According to r²SCAN, Ca2Pt2ZnSn3 (space group Cm) has a Pt 5d orbital occupancy per atom of 9.2, a normalized first moment of the occupied Pt 5d projected density of states about EF of -3.64 eV, a Zn 3d orbital occupancy per atom of 10, a normalized first moment of the occupied Zn 3d projected density of states about EF of -7.32 eV, a Sn 5s orbital occupancy per atom of 1.6 and a normalized first moment of the occupied Sn 5s projected density of states about EF of -7.72 eV.
According to r²SCAN, LaIr2B2C (space group I4/mmm) has an imaginary part of the interband dielectric function at 0.5 eV of 31, an imaginary part of the interband dielectric function at 0.75 eV of 30, an imaginary part of the interband dielectric function at 1 eV of 22, an imaginary part of the interband dielectric function at 1.25 eV of 19, an imaginary part of the interband dielectric function at 1.5 eV of 16 and an imaginary part of the interband dielectric function at 2 eV of 14.
According to r²SCAN+rVV10, Li3BiI6 (space group C2) has an average electron effective mass of 0.95 mₑ.
According to r²SCAN, Ag8ZnGa2 (space group C2/m) has an optical reflectivity R at 450 nm of 70 %, an optical reflectivity R at 550 nm of 76 %, an optical reflectivity R at 633 nm of 78 % and an optical reflectivity R at 650 nm of 79 %.
At the r²SCAN+U level, RbV2MoO8 (space group P-1) shows a magnetic moment of 0.00 μB/atom.
At the r²SCAN level, Mg4In2Bi (space group Cmcm) shows a ⟨V_Bader⟩(Mg) of 10.5 Å^3, a ⟨V_Bader⟩(In) of 42.4 Å^3 and a ⟨V_Bader⟩(Bi) of 49.6 Å^3.
At the r²SCAN+rVV10 level, Fr2RbAsCl6 (space group Fm-3m) shows a minimum As–Cl interatomic distance of 2.49 Å, a minimum Rb–Cl interatomic distance of 3.04 Å and a minimum Fr–Cl interatomic distance of 3.92 Å.
According to r²SCAN, Ca2Pt4AuGe3 (space group P-4m2) has a ⟨V_Bader⟩(Ca) of 13.4 Å^3, a ⟨V_Bader⟩(Pt) of 23.6 Å^3, a ⟨V_Bader⟩(Au) of 21.2 Å^3 and a ⟨V_Bader⟩(Ge) of 16.1 Å^3.
At the r²SCAN level, VNi4Al (space group C2/m) (remark: metallic, and in good metals electrons carry most of the heat) shows a Pugh's ductility index (B/G) of 2.60, a longitudinal acoustic velocity of 6.42 km/s, a transverse wave speed cT of 3.23 km/s, an average sound velocity of 3.63 km/s, a Debye characteristic temperature of 482 K and an amorphous limit of the lattice thermal conductivity of 1.4 W m⁻¹ K⁻¹.
According to r²SCAN, Na5InGe2 (space group P21/m) has a mean atomic volume of 27.8 Å3/atom.
According to r²SCAN+rVV10, Tl2InPuBr8 (space group P2/m) has an abs(m_spin) on Pu (SOC) of 4.63 μB and a net spin moment with SOC of 4.85 μB per formula unit.
At the r²SCAN+U level, CsUBr6 (space group R-3m) shows an average electron effective mass of 5.10 mₑ.
According to HSE06, Rb3Zn2F8 (space group R-3m) has a calculated band gap of 0.00 eV.
At the r²SCAN level, Pt3AuZn2 (space group P4/mmm) shows a Pt 5d partial density of states at the Fermi level per eV per Pt atom of 0.28, an Au 5d partial density of states at the Fermi level per eV per Au atom of 0.17 and a Zn 3d partial density of states at the Fermi level per eV per Zn atom of 0.010.
At the r²SCAN level, Sr2GaCmO5 (space group Fmmm) shows a ⟨V_Bader⟩(Sr) of 15.9 Å^3, a ⟨V_Bader⟩(Ga) of 8.6 Å^3, an average Bader volume of Cm of 16.8 Å^3 and a ⟨V_Bader⟩(O) of 14.1 Å^3.
According to r²SCAN, HfZrTiZn (space group P4mm) (remark: metallic, and in good metals electrons carry most of the heat) has a Pugh's ductility index (B/G) of 2.02, a longitudinal acoustic velocity of 4.64 km/s, a transverse wave speed cT of 2.53 km/s, an average sound velocity of 2.83 km/s, a Debye characteristic temperature of 314 K and an amorphous limit of the lattice thermal conductivity of 0.75 W m⁻¹ K⁻¹.
At the r²SCAN level, Rb5SbO5 (space group C2) shows a formation energy relative to the convex hull of 56 meV atom⁻¹, a cohesive energy Ec of 3.36 eV atom⁻¹, a theoretical density of 4.42 g/cc and a formation enthalpy with spin-orbit coupling of -1.497 eV atom⁻¹.
According to r²SCAN+rVV10, C2H2F3NO (space group P212121) has a hole effective mass along the a axis of 5.7 mₑ.
At the r²SCAN level, La2CoAl8 (space group P4/mmm) shows an absolute value of eQV_zz/h at the cobalt nucleus of 18.0 MHz and a highest nuclear quadrupole resonance frequency of cobalt of 3.85 MHz.
At the r²SCAN level, La3Cu4Sn2Ge2 (space group Immm) shows a main component Vzz of the EFG tensor at Ge of 7.24 ×10²¹ V/m², an EFG asymmetry parameter η at the Ge site of 0.80, an absolute value of eQV_zz/h at the germanium nucleus of 34.3 MHz and a highest nuclear quadrupole resonance frequency of germanium of 5.41 MHz.
According to r²SCAN, NiIrPt6 (space group I4/mmm) has a mean atomic volume of 14.7 Å3/atom.
According to r²SCAN, Mg3Pd2Ga4 (space group C2/m) has a Pd 4d partial density of states at the Fermi level per eV per Pd atom of 0.14, a Ga 4s partial density of states at the Fermi level per eV per Ga atom of 0.082 and a Ga 4p partial density of states at the Fermi level per eV per Ga atom of 0.28.
At the r²SCAN+rVV10 level, PtTeICl (space group P2_1/m) shows a density-of-states mass md* for holes of 0.61 mₑ, a VB effective density of states at 300 K of 1.2e+19 cm^-3 and a splitting of the top two valence bands of 0.52 eV.
At the r²SCAN+rVV10 level, C12H14CoN4O4S2 (space group P-1) shows a formation energy relative to the convex hull of 311 meV atom⁻¹, a cohesive energy Ec of 4.70 eV atom⁻¹ and a theoretical density of 1.70 g/cc.